Calculated properties

CaLiAs (space group P-6m2, No. 187)
functional: DFT (PBEsol)
calculated density: 3.224 g/cm3
nearest-neighbor distance averaged over all atoms: 2.688 Å
a-axis length: 4.237 Å
lattice parameter c: 4.039 Å
average distance from the Li site to its 3 nearest neighbors: 2.446 Å